| Formula | Space group | Functional | Volume per atom [Å³/atom] |
|---|---|---|---|
| Ba3CaTe2Se2 | Cmmm | r²SCAN | 38.0 |